Computed values

nickel molybdenum oxide Ni2MoO6 [P-31m, No. 162] by r2SCAN+U → E_form -1.32 eV/atom
TaTi7Ba4As8O4 [Pmmm, No. 47] by DFT-r2SCAN (remark: the magnetic order is undecided) → net magnetization 0.02 μB/atom
chalcopyrite AlInAs2(102) slab by DFT-r2SCAN → γ_surf 0.71 J/m²
NbFeBeAl [F-43m] by DFT-r2SCAN → modulus of rigidity (G) 98 GPa, tensile modulus 252 GPa
NaBiO3 [Pnma], element: O by DFT-r2SCAN → E_f(V_O) at the surface -0.72 eV
calcium hafnium zirconium nitride CaHf2ZrN4 [R-3m, No. 166] by DFT-r2SCAN → E_form -1.90 eV/atom
intermetallic ZrGa3(114) slab [I4/mmm, No. 139] by DFT-r2SCAN → γ_surf 1.01 J/m²
indium protactinium oxide InPaO4 [C2/c, No. 15], ion: O, by: vacancy, directions: 3 by r2SCAN (on a learned potential's structures, which DFT didn't relax again where its forces were small, with any size correction from that potential's own relaxations) (remark: here with no correction for the supercell's size) → 3D O vacancy migration barrier 0.58 eV